Calculations on Sc4NiPt3Cu4Sn4 (P-43m, no. 215) ((001) in-plane biaxial strain of +2%) with r²SCAN yield a DOS near E_F (about ±0.4 eV) of 0.329 states/eV per atom and a mean in-plane normal stress in the tension-positive convention of 0.880 GPa.
With PET-OMAD-S+D3(BJ) (machine-learned potential), we obtain for MgHgBeS3 (P3m1, no. 156) an elastic stiffness constant C44 of 17.74 GPa, a Poisson's ratio ν_H in the Hill approximation of 0.365, an isotropic aggregate V_P of 4.541 km s⁻¹, a transverse wave speed c_T in a polycrystalline solid of 2.096 km s⁻¹ and a θ_D from the mean sound velocity of 259.8 K.
Calculations on SrFe2O6 (P6_3/mcm, no. 193) (in the unit cell of SrRu2O6) with MACE-MPA-0 (machine-learned potential) yield a compression modulus of 52 GPa.
Calculations on double perovskite Ca2LaNbO6 (ε_[001] = -1%, uniaxial) with r²SCAN yield a maximum distance from Nb to its first-shell neighbors of 2.028 Å and a mean ε_trans of 0.313 %.
With r2SCAN+D4, we obtain for AuGaSe2 (P-4m2, no. 115) an E_f of -0.34 eV atom⁻¹.
Calculations on Cd2SbPO6 (Cmcm, no. 63) with HSE06 (remark: doubtful: it includes the strain energy of another functional's geometry) yield an E_f of -1.73 eV atom⁻¹.
With OFR2, we obtain for Ti3Se4Te2 (C2/m, no. 12) a DOS near E_F (about ±0.2 eV) of 0.341 states/eV per atom.
Calculations on HfFe2B2 (I4/mmm, no. 139) ((001) in-plane biaxial strain of -0.75%) with PBEsol+DMFT yield a calculated energy gap of 0.00 eV.
Calculations on Li2Ge2Te3 (C2/m, no. 12) with MS2 yield a volume of 27.9 Å³/atom.
With PBEsol, we obtain for CsNbN2 (Fd-3m, no. 227) a volume of 21.5 Å³/atom.
Calculations on Sr3Ga3Ge2TaO14 (P321, no. 150) (under biaxial strain of +3% in the (0001) plane, other dimensions fixed) with TM yield a calculated minimum direct band gap of 3.468 eV.
With PET-OMat-S (machine-learned potential), we obtain for CuCo4 (I4/m) a compression modulus of 179 GPa.
Calculations on Y4GeBiSe2 (Imma, no. 74) (at 1.5 GPa) with r2SCAN-L yield a DOS near E_F (about ±0.4 eV) of 0.281 states/eV per atom.
With HSE06, we obtain for monoclinic BaBiO3 (C2/m, no. 12) (ε_[001] = -3%, uniaxial) a maximum distance from O to its first-shell neighbors of 2.325 Å and a mean ε_trans of 1.036 %.
With PBEsol, we obtain for NiAs-type ScTe (P6_3/mmc, no. 194) ((10-10) in-plane biaxial strain of -1%) a R at 589 nm of 28.98 %, a refractive index at 589 nm of 2.214, an imaginary part of the refractive index at 589 nm of 1.462, a refractive index at 193 nm of 1.739 and an imaginary part of the refractive index at 193 nm of 2.278.
With r2SCAN-L, we obtain for SiTe2 (I4/mcm, no. 140) a calculated energy gap of 0.00 eV.
With r²SCAN, we obtain for K2FeSe2O6 (R-3m, no. 166) (remark: doubtful) an electron effective mass m* of 7.58 m_0.
Calculations on InGeSb (R3m, no. 160) with r²SCAN yield a minimum optical phonon frequency ω_min at the Γ point (imaginary modes negative) of 39.50 cm-1.
With HSE06+D3(BJ), we obtain for Te2O3F2 (P-1) (+3.6% uniaxial strain along [100]) a photon energy at which the absorption coefficient reaches 10 μm⁻¹ of 4.960 eV, a R at 589 nm of 11.52 %, a refractive index at 589 nm of 2.027, an imaginary part of the refractive index at 589 nm of 0.000, a refractive index at 193 nm of 2.180 and an imaginary part of the refractive index at 193 nm of 1.144.
Calculations on CrSCl (P3m1, no. 156) (at 2 GPa) with LDA yield a total magnetic moment per atom of 1.00 μ_B/atom.
With r²SCAN, we obtain for BaAl2Sn2O8 (P-3, no. 147) a mass density of 4.096 g/cm3, a mean nearest-neighbour distance of 1.845 Å, a length of lattice vector a of 5.602 Å, a lattice constant c of 8.304 Å and a ⟨d⟩ from the Sn site to its 4 NNs of 1.946 Å.
With PET-OMat-S (machine-learned potential), we obtain for CuInSn (F-43m, no. 216) a G_H of 18.84 GPa, a Hill Young's modulus E_H of 51.36 GPa, an elastic stiffness constant C11 of 93.94 GPa, an elastic stiffness constant C12 of 46.84 GPa, an elastic stiffness constant C44 of 16.22 GPa and a Poisson's ratio ν_H in the Hill approximation of 0.363.
Calculations on scheelite-type ZrSiO4 with GLLB-SC yield a calculated minimum direct band gap of 7.564 eV.
With PBEsol+SOC, we obtain for SmB5C (P4mm, no. 99) ((001) in-plane biaxial strain of +1%) a total magnetic moment per atom of 0.84 μ_B/atom.